First-principles data

CsVI<sub>3</sub> [P6<sub>3</sub>/mmc]; B3LYP (remark: not the ground state; without LO-TO splitting); top optical phonon 207 cm⁻¹
Rh<sub>5</sub>Pt [P4/mmm]; r²SCAN; lattice constant a 2.700 Å; lattice constant c 11.51 Å; density 14.05 g/cm³; mean distance to the nearest neighbour 2.678 Å; mean distance from Pt to its 12 nearest neighbours 2.738 Å
TiZr<sub>3</sub> [Pmm2]; LDA (remark: doubtful); mean Fermi velocity 2.460 10⁵ m/s
WAs<sub>2</sub> [C2/m], -1% biaxial strain in the (001) plane; GGA-PBEsol; calculated band gap 0.00 eV
CrAu<sub>5</sub> [Cmmm]; HSE; density of states within about 0.4 eV of the Fermi level 0.218 states/eV per atom; largest spin moment on one atom 4.122 μB
Y<sub>2</sub>Si<sub>2</sub>CN<sub>6</sub> [Immm]; SG4; calculated band gap 0.63 eV
Hf<sub>2</sub>C [P-31m]; r²SCAN; density 12.64 g/cm³; mean distance to the nearest neighbour 2.287 Å; lattice constant a 5.632 Å; lattice constant c 5.292 Å; mean distance from the Hf site to its 3 nearest neighbours 2.292 Å
KLa2FeO6 [R-3]; optPBE-vdW; mean electron mass 1.91 electron masses
YScAs<sub>2</sub> [R-3m]; PET-OMAD-S (machine-learned potential) (remark: without LO-TO splitting); top optical phonon 265 cm⁻¹
NbTaW2Si2 [Fmm2]; HSE; density of states within about 0.2 eV of the Fermi level 0.547 states/eV per atom
Hf<sub>2</sub>Sn<sub>3</sub>S<sub>10</sub> [P-3m1]; r²SCAN+D3(BJ); calculated smallest direct gap 2.003 eV
CsKBe<sub>2</sub>Br<sub>6</sub> [Cm], -0.75% biaxial strain in the (100) plane; PBEsol+D3(BJ); volume 27.7 Å³ per atom
TaV<sub>5</sub> [P-3m1]; BEEF-vdW; density of states within about 0.2 eV of the Fermi level 1.706 states/eV per atom
Sc3CoAl3Ge2 [P-62m]; r²SCAN+rVV10; volume 16.7 Å³ per atom
Nb<sub>2</sub>FePtSn<sub>2</sub> [I-42d], +3% biaxial strain in the (100) plane; PET-OMat-S (machine-learned potential); volume 19.9 Å³ per atom
MgP2 [I4122]; PET-OMAD-S (machine-learned potential); shear modulus (Hill average) 20.84 GPa; Young's modulus (Hill average) 54.32 GPa; elastic constant C11 53.50 GPa; elastic constant C12 40.63 GPa; elastic constant C13 35.14 GPa; elastic constant C33 93.18 GPa
NaYAs<sub>2</sub>O<sub>7</sub> [C2], +1% uniaxial strain along [100]; r²SCAN; energy relative to the unstrained cell 0.397 meV/atom; uniaxial stress, positive in tension 0.881 GPa
Ca<sub>4</sub>PBiBrCl [P2/m]; GGA-PBEsol; hole mass (harmonic mean over directions) 0.347 m_e; shear modulus (Hill average) 16.00 GPa; Young's modulus (Hill average) 40.99 GPa; highest zone-centre vibration of the computed cell 254.8 cm⁻¹; Poisson's ratio (Hill average) 0.281; longitudinal speed of sound in a polycrystal 3.729 km/s
Sr<sub>2</sub>CuZnO<sub>4</sub> [P4/mmm]; GGA-PBEsol (remark: without LO-TO splitting); top optical phonon 749 cm⁻¹
HfAg<sub>2</sub> [P4/nmm]; HSE (remark: doubtful); density of states within about 0.2 eV of the Fermi level 0.222 states/eV per atom
RbSbCl3F [P1]; AM05; calculated band gap 3.02 eV
BSe [R-3m], +1.6% biaxial strain in the (0001) plane; r²SCAN+D3(BJ); lattice constant a 3.304 Å; density 4.489 g/cm³; mean distance to the nearest neighbour 1.896 Å; shortest distance from B to its first shell of neighbours 1.679 Å; longest distance from B to its first shell of neighbours 1.679 Å
AlIrF<sub>6</sub> [R-3]; PET-OMAD-S (machine-learned potential); shear modulus (Hill average) 36.28 GPa; Young's modulus (Hill average) 84.08 GPa; highest zone-centre vibration of the computed cell 662.6 cm⁻¹; energy of mixing from IrF3 and AlF3 in the R-3c structure 52.97 meV/atom; Poisson's ratio (Hill average) 0.159; longitudinal speed of sound in a polycrystal 3.877 km/s
TaN [P-62m], at 8 GPa; rev-vdW-DF2; density of states within about 0.2 eV of the Fermi level 0.091 states/eV per atom